Calculated properties

Task: estimate the r2SCAN's bands fitted to HSE06's (without spin-orbit coupling) result for chalcopyrite ZnSiAs2 (temperature: 600, bands: hse06, carriers: holes, doping: 19).
Answer: band gap of the bands used, in HSE06 1.77 eV

Task: estimate the r2SCAN's bands fitted to HSE06's (without spin-orbit coupling) result for Ba2Zn2Sb2O [P63/mmc] (temperature: 600, bands: hse06, carriers: holes, doping: 19).
Answer: band gap of the bands used, in HSE06 1.10 eV

Q: What does r2SCAN's bands fitted to HSE06's (without spin-orbit coupling) give for Ag2 Ga2 S3 Se1 [C2, No. 5] (temperature: 600, bands: hse06, carriers: holes, doping: 19)?
A: The band gap of the bands used, in HSE06 is 2.03 eV.

Q: What does r2SCAN's bands fitted to HSE06's (without spin-orbit coupling) give for As1 P3 Si2 Zn2 [C2, No. 5] (temperature: 600, bands: hse06, carriers: holes, doping: 19)?
A: The band gap of the bands used, in HSE06 is 1.90 eV.

Q: What does r2SCAN's bands fitted to HSE06's (without spin-orbit coupling) give for Os1 Sb1 Te1 [P2_1/c, No. 14] (temperature: 300, bands: hse06, carriers: electrons, doping: 19)?
A: The band gap of the bands used, in HSE06 is 1.43 eV.

Task: estimate the r2SCAN's bands fitted to HSE06's (without spin-orbit coupling) result for B1 Ba3 O3 Sb1 [P6_3/mmc, No. 194] (temperature: 900, bands: hse06, carriers: holes, doping: 19).
Answer: band gap of the bands used, in HSE06 2.35 eV

Task: estimate the r2SCAN's bands fitted to HSE06's (without spin-orbit coupling) result for Al1 Bi1 Cd1 Te1 [R3m, No. 160] (temperature: 900, bands: hse06, carriers: electrons, doping: 19).
Answer: band gap of the bands used, in HSE06 0.64 eV

Task: estimate the r2SCAN's bands fitted to HSE06's (without spin-orbit coupling) result for BiGeTe3 [P-31m] (temperature: 600, bands: hse06, carriers: electrons, doping: 19).
Answer: band gap of the bands used, in HSE06 0.75 eV